crystal, system, method, remark, result
gaseous bis(hexafluoroacetylacetonato)palladium (Pd(hfac)2), "C atom (bonded to H and 2 C; one of 2 alike), isolated gas-phase molecule", r2SCAN ΔSCF on r2SCAN+rVV10 geometries, "its lab check passed, but lacked some of these elements", "C 1s binding energy (referenced to the vacuum level, calibrated to one measured line) 291.29 eV; carbon 1s core-electron binding energy shift (ΔCEBE) from C bonded to 4 H in gaseous CH4 0.45 eV; initial-state contribution to the C 1s core-level shift relative to C bonded to 4 H in gas-phase CH4 2.05 eV; final-state contribution to the C 1s core-level shift relative to C bonded to 4 H in gas-phase CH4 -1.60 eV"
amorphous In-Ga-Zn oxide (In:Ga:Zn = 2:1:2), metal atom (of those within 4 Å) whose 1s level changes most at an O vacancy (charge +2), HSE06 ΔSCF on r2SCAN geometries, "not checked against measurements; a learned potential made the glass; without the cell's charged background, about 0.2 eV higher per unit of positive charge; some sites include a lasting rearrangement of the glass", "average In 3d binding energy shift for 9 sites occupied by In, with respect to the In average in the defect-free film 0.59 eV; lowest shift in In 3d core-electron binding energy (ΔCEBE) among 9 indium sites, measured from the indium mean in the defect-free film 0.20 eV; highest indium 3d binding-energy shift among the 9 sites occupied by indium, with that element's mean in the defect-free film taken as zero 0.88 eV; In 3d ⟨ΔEb⟩ over the 3 sites with bonds to 4 O (zero at the mean In binding energy of the film without defects) 0.65 eV; In 3d ⟨ΔEb⟩ over the 4 sites with bonds to 5 O (zero at the mean In binding energy of the film without defects) 0.54 eV; average Zn 2p binding energy shift for 5 sites occupied by Zn, with respect to the Zn average in the defect-free film -0.02 eV"
bond-breaking step that turns adsorbed CH2NH into adsorbed CHNH plus hydrogen adatom on Ni/Si-terminated NiSi(111), -, r2SCAN+rVV10//rev-vdW-DF2, the same calculation in rev-vdW-DF2 missed its lab check, "intrinsic activation energy of the surface step, from the adsorbed reactant 0.86 eV; Ea,app (from the gas-phase reactant) -1.91 eV"
gaseous TaCl(NMe2), name: chloro(dimethylamido)tantalum, binary-encounter-Bethe (BEB) theory on Hartree-Fock orbitals with an ωB97M-V threshold, not checked against measurements; Hartree-Fock's electronic state may differ from DFT's; a ground state's spin is unsure; spin-contaminated, electron collisional ionisation rate coefficient in a Maxwellian plasma with kT_e = 2 eV 1.1e-15 m³/s; electron collisional ionisation rate coefficient in a Maxwellian plasma with kT_e = 3 eV 6.1e-15 m³/s; electron collisional ionisation rate coefficient in a Maxwellian plasma with kT_e = 5 eV 3e-14 m³/s; electron collisional ionisation rate coefficient in a Maxwellian plasma with kT_e = 10 eV 1.3e-13 m³/s
second transition state in the aqueous oxidation of the Ge-Ge bond of GeH(SiH3)2-GeH3 (a cluster model of SiGe) by HO2⁻, "3 further explicit waters, etchant at 1 mol/L, multistep oxidation; at this point: Ge-O forms and O-O breaks", B3LYP-D4/C-PCM, -, interatomic distance r(Ge-Ge) for the bond to the departing group 5.372 Å; magnitude of the imaginary vibrational frequency 495 cm-1; Ge···O distance for the bond being formed 2.794 Å; angle between the forming bond and the leaving-group bond 14 °
α-cristobalite SiO2(101) with 4.9 single silanols per nm², "N atom (in H3N2Ru; bonded to 2 H, N and Ru) of the adsorbed product of the step O-Ru(C5H5)* + N2H4 → O-Ru(NHNH2)* + CpH (earlier: RuCp2 binds at O-H and loses Cp as CpH), coverage 0.61 per nm²", HSE06 ΔSCF on r2SCAN+rVV10 geometries, "its lab check passed, but had no case like this; the product may have lower forms", N 1s core-electron binding energy (CEBE) from the adsorbate-free substrate's vacuum level on a scale anchored to one measured line 407.42 eV
amorphous indium gallium oxide with an atomic In:Ga ratio of 3:1, "In atom (neighbours O at 2.05, 2.13, 2.14, 2.25, 2.31 and 2.31 Å; nearest metal Ga at 3.14 Å), pristine, quenched model 1", HSE06 ΔSCF on r2SCAN geometries, not checked against measurements; a learned potential made the glass, indium 3d core-level binding energy minus its mean value in the film without defects 0.22 eV
an isolated pair of neutral Fe and Re atoms, "lowest electronic state found, relative to the separate atoms", scalar-relativistic MP2, "not checked against measurements; lacks spin-orbit coupling, which matters here; less sure, as one determinant describes the pair poorly", interaction energy at a separation of 1.8 Å 0.706 eV